| Crystal | Space group | Theory | Remark | Softest optical mode frequency at q = 0 (negative if unstable) [1/cm] |
|---|---|---|---|---|
| AlFe2Si | P4/mmm | MACE-MPA-0 (machine-learned potential) | - | 191.7 |
| Mo9Ta2 | P-1 | GGA-PBEsol | doubtful: it relaxed to a cell whose proportions differ from the given one's by over 8% | 110.3 |
| MoV | P4/nmm | MACE-MPA-0 (machine-learned potential) | - | 157.1 |
| WPt2Ge3 | Pmc21 | GGA-PBEsol | - | 67.24 |
| CoNi3Pd4 | P3m1 | GGA-PBEsol | - | 40.96 |
| AgAl3Cu3 | R3m | GGA-PBEsol | - | 53.56 |
| BaBiFS2 | P4/nmm | GGA-PBEsol | - | -96.78 |
| GeRhRuTa | I-4m2 | GGA-PBEsol | - | 108.8 |
| AlGa4N2P3 | R3m | GGA-PBEsol | - | 59.40 |
| SSiTe | P2_1/c | PET-OMAD-S+D3(BJ) (machine-learned potential) | - | 46.41 |
| Au3Ag4 | Immm | EAM (force field) | - | 34.82 |
| Pt4Cu3Al | C2/m | PET-OMat-S (machine-learned potential) | - | 75.79 |
| Bi3Sr2 | Immm | GGA-PBEsol | - | 38.32 |
| GaNb6Pt | I4/mmm | PET-MAD-S 1.6 (machine-learned potential) | - | 60.75 |
| Hf3Pd2In3 | P-62m | SevenNet-0 (machine-learned potential) | - | 57.20 |
| CuHfPdTi | P4mm | GGA-PBEsol | - | 117.0 |
| Ir2MgTa | P4/mmm | PET-OMAD-S (machine-learned potential) | - | 94.30 |
| AgLa5Zn4 | P4/mmm | PET-OMat-S (machine-learned potential) | - | 35.52 |
| BeTe2Zn | Pmc2_1 | PET-MAD-S 1.6 (machine-learned potential) | - | 50.89 |
| Ag2RhZr | I4/mmm | SevenNet-0 (machine-learned potential) | - | 80.81 |
| CdHg4Se3Te2 | Imm2 | Stillinger-Weber (force field) | - | 33.85 |
| CoN3Ra | C2/m | GGA-PBEsol | - | 59.25 |
| AsGa2InN2 | P3m1 | SevenNet-l3i5 (machine-learned potential) | - | 56.10 |
| S5Sc6 | C2/m | GGA-PBEsol | - | 132.6 |